Mg2 O3 Sr1 (Cmc2₁) was studied in hybrid DFT (HSE06), where its V/N equals 14.3 Å^3/atom.
Within DFT (r2SCAN), the Al4 Ce1 Rh1 Si2 (102) surface (P4/mmm) is found to have an E_surf of 1.09 J/m².